DFT results

tetragonal CrFe2Ni intermetallic [P4/mmm, tetragonal], at 2.5 GPa by LDA (remark: doubtful) => density of states within about 0.2 eV of the Fermi energy 0.674 states/eV per atom, average electron speed at the Fermi level 2.663 10⁵ m/s, spin polarisation in the vicinity of the Fermi level -69.47 %, largest local magnetic moment (spin contribution) 1.946 μB
monoclinic Zr5W intermetallic [C2/m, monoclinic] by HISS => density of states within about 0.2 eV of the Fermi energy 0.867 states/eV per atom
orthorhombic Zr2Zn3In intermetallic [Pmm2, orthorhombic] by SG4 => density of states within about 0.2 eV of the Fermi energy 0.536 states/eV per atom
MgY2S3 [P-3m1] by SCAN => density of states within about 0.2 eV of the Fermi energy 0.280 states/eV per atom
trigonal Pb2S3Se3Ti [P3m1, trigonal] by optPBE-vdW => density of states within about 0.2 eV of the Fermi energy 0.320 states/eV per atom
hexagonal yttrium oxide (Y3O) [P6_322, hexagonal], on the lattice of Sc3O by r²SCAN+rVV10 => density of states within about 0.2 eV of the Fermi energy 0.988 states/eV per atom
Zr2CoSi2 [C2/m], -3% uniaxial strain along [100] by GAM => density of states within about 0.2 eV of the Fermi energy 0.634 states/eV per atom, strain-induced change in total energy 12.34 meV atom⁻¹, σ (uniaxial, tension positive) -8.617 GPa
δ-AuSn [P63/mmc], -1% uniaxial strain along [0001] by MS2 => density of states within about 0.2 eV of the Fermi energy 0.320 states/eV per atom, average electron speed at the Fermi level 11.70 10⁵ m/s, strain-induced change in total energy 0.997 meV atom⁻¹, σ (uniaxial, tension positive) -1.676 GPa
CaMgSb [I4/mmm] by GGA-PBEsol => density of states within about 0.2 eV of the Fermi energy 0.256 states/eV per atom, VRH shear modulus G 30.57 GPa, Hill Young's modulus EH 75.08 GPa, elastic modulus C11 85.32 GPa, elastic modulus C12 38.54 GPa, elastic modulus C13 17.20 GPa
MgAuCuSn [F-43m] by HSE06 => density of states within about 0.2 eV of the Fermi energy 0.238 states/eV per atom, average electron speed at the Fermi level 10.33 10⁵ m/s
tetragonal ZrTa2Ga4 intermetallic [I4/mmm, tetragonal] by GGA-PBEsol => density of states within about 0.2 eV of the Fermi energy 0.246 states/eV per atom, VRH shear modulus G 91.06 GPa, Hill Young's modulus EH 227.9 GPa, elastic modulus C11 251.6 GPa, elastic modulus C12 125.8 GPa, elastic modulus C13 84.08 GPa
monoclinic F5Li2OW [Cm, monoclinic] by vdW-DF2 => density of states within about 0.2 eV of the Fermi energy 0.585 states/eV per atom
rhombohedral vanadium gallium oxide (VGaO3) [R-3, rhombohedral], on the lattice of VAlO3 by AM05 => density of states within about 0.2 eV of the Fermi energy 0.581 states/eV per atom, spin polarisation in the vicinity of the Fermi level 98.49 %, largest local magnetic moment (spin contribution) 1.770 μB
trigonal IrRuCu2Al4 intermetallic [P3m1, trigonal] by GGA-PBEsol => density of states within about 0.2 eV of the Fermi energy 0.457 states/eV per atom, VRH shear modulus G 48.35 GPa, Hill Young's modulus EH 131.6 GPa, elastic modulus C11 237.6 GPa, elastic modulus C12 123.8 GPa, elastic modulus C13 105.1 GPa
tetragonal Al2Co3Ge [P4/mmm, tetragonal] by HSE12 => density of states within about 0.2 eV of the Fermi energy 0.262 states/eV per atom, spin polarisation in the vicinity of the Fermi level -18.20 %, largest local magnetic moment (spin contribution) 1.132 μB
CoNiB2 [Amm2], at 12 GPa by LDA => density of states within about 0.2 eV of the Fermi energy 0.490 states/eV per atom, average electron speed at the Fermi level 3.424 10⁵ m/s
rhombohedral LaAuPdIn intermetallic [R3m, rhombohedral] by LDA => density of states within about 0.2 eV of the Fermi energy 0.640 states/eV per atom, average electron speed at the Fermi level 5.192 10⁵ m/s
monoclinic PdPtAuCu2 intermetallic [Cm, monoclinic], at 5 GPa by HSE06 => density of states within about 0.2 eV of the Fermi energy 0.255 states/eV per atom
hexagonal AlGeLa [P-6m2, hexagonal] by HSE06 => density of states within about 0.2 eV of the Fermi energy 0.143 states/eV per atom
Zr2TaC3 [P-3m1] by MS0 => density of states within about 0.2 eV of the Fermi energy 0.233 states/eV per atom
orthorhombic MgRuIn intermetallic [Pmmm, orthorhombic] by LDA => density of states within about 0.2 eV of the Fermi energy 0.664 states/eV per atom, average electron speed at the Fermi level 4.305 10⁵ m/s
HfZrCu2 [P4mm], on the lattice of HfZrAg2 by LDA => density of states within about 0.2 eV of the Fermi energy 0.615 states/eV per atom, average electron speed at the Fermi level 4.351 10⁵ m/s
rhombohedral iridium nickel silicide (IrNiSi4) [R-3m, rhombohedral] by WC => density of states within about 0.2 eV of the Fermi energy 0.224 states/eV per atom
P-AlCTi3, +2.25% uniaxial strain along [110] by optB88-vdW => density of states within about 0.2 eV of the Fermi energy 0.648 states/eV per atom, strain-induced change in total energy 4.799 meV atom⁻¹, σ (uniaxial, tension positive) 4.703 GPa